r2SCANh predicts that Rb2Pt4SeS5 (Cm) (remark: doubtful: it includes the strain energy of another functional's geometry) has a mixing energy relative to RbPt₂Se₃ and RbPt₂S₃ in the R3̄m structure of 2.444 meV atom⁻¹.